DFT results

1. trigonal titanium(IV) oxide (TiO2) (space group P-31m), (10-11) face: r²SCAN surface formation energy 0.79 J/m^2; vs experiment: TiO2 (rutile, P42/mnm): mean surface energy 2.2 J/m² (calorimetry)
2. TaPd2 (space group Immm), (031) surface: r²SCAN+rVV10 surface formation energy 2.60 J/m^2
3. Mo2Se3S (space group P-6m2), (10-12) surface: r²SCAN+rVV10 (remark: may be polar) surface formation energy 1.30 J/m^2
4. monoclinic ordered Mg0.5Hg0.25Zn0.25Sb (space group Pc), (111) face: r²SCAN surface formation energy 0.39 J/m^2
5. NdWN3 (space group Pna21), (010) surface: r²SCAN surface formation energy 1.52 J/m^2
6. rhombohedral ZrBiYO4Se (space group R3m), (11-20) face: r²SCAN+rVV10 surface formation energy 0.78 J/m^2
7. AuCu3-type ScIn3 (space group Pm-3m), (211) surface: r²SCAN surface formation energy 0.75 J/m^2
8. cubic TaBaO3 (space group Pm-3m), (100) face, a different cut: r²SCAN surface formation energy 1.37 J/m^2
9. orthorhombic disodium tetrafluoroberyllate (Na2BeF4) (space group Ama2), (010) face, a different cut: r²SCAN surface formation energy 0.66 J/m^2
10. orthorhombic Pb5In4Ca (space group Cmmm), (010) face: r²SCAN surface formation energy 0.28 J/m^2
11. Ba2ZnAs2 (space group Ibam), (310) surface: r²SCAN surface formation energy 0.49 J/m^2
12. rhombohedral GaNi4Zr4Ge2As (space group R3m), (0001) face, NM calculation: r²SCAN (remark: may be polar) surface formation energy 1.85 J/m^2
13. cubic Y3Sb5O12 (space group I-43m), (411) face: r²SCAN (remark: perhaps lowered by a distortion) surface formation energy 0.93 J/m^2
14. rhombohedral VOHF (space group R3m), (01-15) face: r²SCAN+rVV10 (remark: may be polar) surface formation energy 0.92 J/m^2
15. Sn2Te3 (space group R-3m), (0001) surface: r²SCAN+rVV10 surface formation energy 0.18 J/m^2
16. triclinic BP3O6N2 (space group P1), (-111) face: r²SCAN surface formation energy 1.10 J/m^2
17. hexagonal W6BaTe6 (space group P-6), (21-30) face: r²SCAN+rVV10 surface formation energy 0.39 J/m^2
18. hexagonal Al2SrAs2 (space group P63/mmc), (20-21) face: r²SCAN (remark: may be polar) surface formation energy 0.82 J/m^2
19. tetragonal ordered Mg0.5Cd0.5I2 (space group I-4), (100) face: r²SCAN surface formation energy 0.18 J/m^2
20. hexagonal Ta3MgN4 (space group P63/mmc), (10-10) face: r²SCAN surface formation energy 2.37 J/m^2
21. ZnMnS2 (space group Pna21), (210) surface: r²SCAN surface formation energy 0.54 J/m^2
22. hexagonal Mo4N3H (space group P63/mmc), (10-10) face: GGA-PBEsol surface formation energy 1.95 J/m^2
23. tetragonal Al3Os2ReGe2 (space group P4/mmm), (110) face: r²SCAN surface formation energy 1.95 J/m^2
24. Pb2TeS (space group Pmn21), (121) surface: r²SCAN surface formation energy 0.26 J/m^2
25. monoclinic yttrium oxide fluoride (YOF) (space group C2/c), (211) face: r²SCAN surface formation energy 1.08 J/m^2
26. Ba4PdAs2 (space group Cc), (021) surface: r²SCAN+rVV10 surface formation energy 0.66 J/m^2
27. MgMo2O7 (space group P21), (001) surface: r²SCAN surface formation energy 0.32 J/m^2
28. cubic Zn2MgY (space group Fm-3m), (111) face: r²SCAN surface formation energy 1.31 J/m^2
29. tetragonal ordered Ba0.5Ca0.5Tl3 (space group P4/mmm), (112) face: r²SCAN surface formation energy 0.41 J/m^2
30. trigonal Ti12La2Ba9O36 (space group P3m1), (10-10) face: r²SCAN (remark: may be polar) surface formation energy 1.47 J/m^2
31. tetragonal Sn2GaBr5 (space group I4/mcm), (100) face: r²SCAN+rVV10 surface formation energy 0.23 J/m^2
32. cubic Sc26ZnN27 (space group Fm-3m), (100) face: r²SCAN surface formation energy 1.32 J/m^2